DFT results

V2S5 in I4/mmm, No. 139 was studied in GGA-PBEsol, where its energy of formation equals -0.4 eV per atom. ordered Ge0.25Si0.75O2 in Cmmm, No. 65 (-1.6% equibiaxial strain in (001)) was studied in GGA-PBEsol, where its volume equals 8 Å³ per atom. Within GGA-PBEsol, Ga2Zn3Pt3 in Pmm2, No. 25 is found to have a volume of 14 Å³ per atom. Within r²SCAN+rVV10, TaAs in I41md is found to have a volume of 17 Å³ per atom. Within LDA, ordered MgS0.8Te0.2 in I4/m, No. 87 is found to have a hole mass (harmonic mean over directions) of 0.809 m_e. CoNiSi4 in P4/mmm was studied in GGA-PBE, where its lattice constant a equals 3.801 Å, its lattice constant c equals 5.390 Å, its density equals 4.904 g/cm³, its mean distance to the nearest neighbour equals 2.321 Å, its shortest distance from Si to its first shell of neighbours equals 2.316 Å and its longest distance from Si to its first shell of neighbours equals 2.741 Å. ScAlO3 in C2/m (-0.75% biaxial strain in the (001) plane) was studied in rigid-ion Morse (force field), where its energy relative to the unstrained cell equals 1.349 meV/atom and its mean in-plane stress, positive in tension equals -2.828 GPa. Within GGA-PBEsol, Mg5Cd3Te8 in P222 is found to have a calculated smallest direct gap of 1.619 eV. VNb3S4Se4 in P3m1 was studied in PBE+D3(BJ), where its density of states within about 0.4 eV of the Fermi level equals 0.650 states/eV per atom, its spin polarisation near the Fermi level equals -5.23 % and its largest spin moment on one atom equals 0.816 μB. Within GGA-PBEsol, ZrNb5N6 in R32 (+1.5% biaxial strain in the (10-10) plane) is found to have an energy relative to the unstrained cell of 9.629 meV/atom and a mean in-plane stress, positive in tension of 9.483 GPa. Hf2PbSrO6 in Pmm2, No. 25 (-1.5% equibiaxial strain in (001)) was studied in GGA-PBE, where its volume equals 14 Å³ per atom. Within PET-MAD-S 1.6 (machine-learned potential), NbZrSrKO6 in P4/nmm, No. 129 (+0.75% equibiaxial strain in (001)) is found to have a volume of 14 Å³ per atom. Within MACE-MPA-0+D3(BJ) (machine-learned potential), low cristobalite (SiO2) (shear strain of +0.75% between the [110] and [001] directions) is found to have an energy relative to the unstrained cell of 0.169 meV/atom and a shear stress of 0.517 GPa. CdPb2SeTe2 in P3m1, No. 156 (under 3 GPa pressure) was studied in LDA, where its shear modulus (Hill average) equals 24.90 GPa, its Young's modulus (Hill average) equals 66.69 GPa, its elastic constant C11 equals 100.1 GPa, its elastic constant C12 equals 49.02 GPa, its elastic constant C13 equals 59.47 GPa and its elastic constant C33 equals 86.64 GPa. Within GGA-PBE, a sheet of GaSbSe2Te (+1.5% biaxial strain in its plane) is found to have an energy relative to the unstrained cell of 3.123 meV/atom and a mean in-plane stress, positive in tension of 1.243 N/m. Within PET-MAD-S 1.6+D3(BJ) (machine-learned potential), CuPt-ordered InP0.5As0.5 in R3m, No. 160 (under uniaxial strain of +1% in the [0001] direction, other dimensions fixed) (remark: without LO-TO splitting) is found to have a top optical phonon of 299 cm⁻¹.